Simulation summary

A (001) film of Pb2RuBiO6 (about 8 Å thick (on the ordered crystal's own axes), with Sn for the outermost Pb) was studied in PBEsol+DMFT, where its largest persistent d-electron local moment in the paramagnet equals 2.285 μ_B and its largest instantaneous d-shell magnetic moment equals 2.612 μ_B.

monoclinic Nb₂ZrHfSe₆Te₂ (space group #6) was studied in rVV10, where its enthalpy of formation equals -0.89 eV/atom.

Within DFT (LDA), a (110) slab of tetragonal MoTiN (space group #109) (thickness t = 7.4 Å) is found to have an E_vac − EF of 3.82 eV.

Within MACE-MPA-0 (machine-learned potential), the Cu_Ag defect (next to 3 Ga and 6 Sc) in trigonal GaAgSc (space group #157) (on 1 of 9 sublattice sites) is found to have a substitution energy of -0.11 eV.